Calculated properties

crystal  space group  system  functional  remark  E_f [eV/atom]  experiment
yttrium titanium tin oxide (Y4Ti3SnO14)  R-3m, rhombohedral  -  TPSS  -  -3.23  -
Zr2NiZnAl2 intermetallic  C2/m, monoclinic  -  PET-OMat-S (machine-learned potential)  -  -0.44  -
Sn2Si3Ge  Cm, monoclinic  -  PET-OMAD-S (machine-learned potential)  -  0.09  -
Ca2Si3C  R32, rhombohedral  -  PBE  -  -0.10  -
InGaSe2  Pm  -  PET-OMat-S+D3(BJ) (machine-learned potential)  -  -0.50  -
anatase-type tin dioxide  I4_1/amd, tetragonal  -  PBE  -  -1.59  SnO2 (tetragonal, P42/mnm): formation enthalpy = -580.7 kJ/mol (298 K)
K2Na2H4Se3S  Cm, monoclinic  -  PBEsol  doubtful: it includes the strain energy of another functional's geometry  -0.64  -
PtCo2NiAl4 intermetallic  P4/mmm, tetragonal  -  PBE  -  -0.69  -
Ge2BiSb3Te8  Pm, monoclinic  -  PBE  -  0.00  -
ordered As2S1.5Se1.5  Cm, monoclinic  2D form, 1 layer  r2SCAN+rVV10  doubtful: it includes the strain energy of another functional's geometry  -0.06  -
AgCuAs2S2  Pmn2_1, orthorhombic  -  PET-OMAD-S (machine-learned potential)  -  -0.11  -
FePtNi2  P-6m2  -  PBE  -  -0.01  -